Calculations on an extra Ag atom in hydrogenated amorphous silicon, with 10% H (charge +1, mean over cells) with DD-PBE0 on r²SCAN geometries (remark: not checked against measurements; a learned potential made the glass) yield an activation barrier for moving 10 Å from the ground-state site of 1.14 eV.
Calculations on palladium diffusing interstitially in titanium disilicide (TiSi2) (No. 70) (c > b > a) with PBEsol on r²SCAN geometries (remark: not checked against measurements) yield a migration energy for three-dimensional diffusion of 0.95 eV and a solution energy at the highest saddle point, relative to bulk Pd of 3.12 eV.
With DFT (r2SCAN), we obtain for an O atom (bonded to 2 Ga and 1 Zn; 3.74 Å from the defect) at interstitial H (charge -1; as a hydroxyl; nearest metals Ga at 2.5 Å, Ga at 2.5 Å, Zn at 2.6 Å, Zn at 2.7 Å and Ga at 3.1 Å) in non-crystalline Ga-Zn oxide of metal composition Ga:Zn = 2:1 (remark: such values missed their lab check; a learned potential made the glass; metals trap two of the electrons, and in HSE06 such forms are almost never as stable as charge +1; includes a lasting rearrangement of the glass) a nuclear quadrupole coupling constant C_Q of ¹⁷O of 6.03 MHz and a η (EFG) of 0.40.
With non-spin-polarized r²SCAN+rVV10//rev-vdW-DF2 in VASP, we obtain for AlI3 dissociation into AlI2 and I on IrAl(110) (remark: the same calculation in rev-vdW-DF2 missed its lab check; these minima needn't be the lowest) a forward Eb with the local minimum just ahead of the TS on the path as initial state of 0.008 eV and a transition-state energy relative to the local minimum just after it on the reaction path of 0.109 eV.
Calculations on Ru(cyclo[C(CH2CH2)CHCHCHCH])(EtCp) adsorbed on Ru(10-11) with rev-vdW-DF2 (remark: some starts fell apart, so it may be short-lived) yield a net atoms-in-molecules (AIM) charge of the adsorbate of -0.57 e, a ΔWF on adsorption, 1.59 nm² per adsorbate of -1.19 eV and a highest harmonic vibrational frequency of the adsorbate of 3146 cm⁻¹.
Calculations on Ca on Si's site in zinc-blende GeSi (F-43m) (ordered model, neutral, Ca relaxed off the site, 1e20 defects/cm³, 300 K, relaxation-time approximation) with PBEsol (partly with r²SCAN force constants) + T-matrix and Boltzmann transport (remark: the same calculation in r2SCAN missed its lab check; rough, as its electronic state depends on the k-points; the real, disordered material conducts heat much less well; rough, as an atom is too loosely held to be harmonic; rough, as it relaxed to another structure than r2SCAN's; that move may be an artifact of one k-point; rough, as its distortion may be an artifact of one k-point; sensitive to a small gap between the defect's levels) yield a phonon frequency f_50 at 50% of the accumulated κph of 1.8 THz and a phonon mean free path (MFP) at which cumulative κ reaches 50% of the total of 73 nm.
Calculations on InP (F-43m) with 6.25% of the P atoms replaced by Te (1.2×10²¹ cm⁻³) (periodic impurity array (q = 0), undoped r2SCAN+rVV10 latt. params., w/o SOC) with TASK on r²SCAN geometries (remark: the same calculation in HSE06 missed its lab check; the sampled k-points may miss some valleys) yield an optical gap widening in a charged cell of the undoped host with as many extra electrons and a uniform positive background of 0.937 eV, a conductivity effective mass of the undoped host with an equal electron concentration in jellium of 0.308 m_0 and an intraband plasma frequency of the pure host at equal electron doping with a homogeneous neutralizing background of 2.34 eV.
With CCSD(T)//ωB97X-D3(BJ), we obtain for the gas-phase insertion TiI4 + SiF2 → Ti(SiF2I)I3 (remark: the same calculation in ωB97M-V missed its lab check on activation energies; its basis overbinds saddles with such heavy atoms, so the barrier is probably too low) a H(TS) − H(separated reactants) at 298 K on the singlet (S = 0) surface of -2.6 kJ mol⁻¹.
Calculations on the reaction Ru(tmm)(CO)3 → Ru(tmm)(CO)2* + CO (Ru(tmm)(CO)3 = tricarbonyl(trimethylenemethane)ruthenium) on F-terminated amorphous Al2O3 (7.2 F nm⁻²) (lateral cell area 1.11 nm², under 10 Pa of gas) with transition-state theory on ωB97M-V//r²SCAN+rVV10 (remark: r2SCAN+rVV10 missed its lab check on sticking probabilities; one patch of a glass that a learned potential made; the slab has a lower form) yield an Arrhenius Ea of the reaction from the adsorbed state at 250 °C of 1.53 eV, a log k (base 10, k in s⁻¹) for the surface reaction from the adsorbed state at 250 °C of -1.8, a log10 of the rate constant of the reverse reaction in s⁻¹ at 250 °C of 9.6 and a log10 of the reactive sticking coefficient at 250 °C of -10.5.
Calculations on H added to a threefold-coordinated Si atom (bonded to three C) near the 4H-SiC(11-20)–SiO2 interface (0.8 Å on the 4H-SiC side of interface 1) with DFT (r2SCAN) (remark: one site in one model; one charge is only metastable; a lower structure may be missing; the same calculation in HSE06 missed its lab check) yield an ε(+1/0) − E_VBM, 4H-SiC of -0.19 eV.
Calculations on Al impurity at the Σ5 (310)[001] symmetric tilt grain boundary in face-centered cubic Ir (substitutional at an Ir site 2.3 Å from the GB plane, one solute per 0.94 nm²) with DFT (r2SCAN) (remark: this method missed its lab check) yield a segregation energy ΔE_seg from a bulk Ir substitutional site (negative if bound) of 0.00 eV.
Calculations on an O atom (bonded to 3 In and 1 Zn; to 3 In and 2 Zn without the defect; 2.82 Å from the defect) at interstitial H (charge -1; as a hydroxyl; nearest metals Zn at 2.4 Å, Zn at 2.5 Å, Zn at 2.5 Å, Zn at 2.5 Å and Zn at 2.6 Å) in non-crystalline In-Zn oxide of metal composition In:Zn = 1:5 with LAK on r²SCAN geometries (remark: such values missed their lab check; a learned potential made the glass; it may ionize in a larger cell; metals trap two of the electrons, and in HSE06 such forms are almost never as stable as charge +1) yield a nuclear quadrupole coupling constant C_Q of ¹⁷O of -1.71 MHz.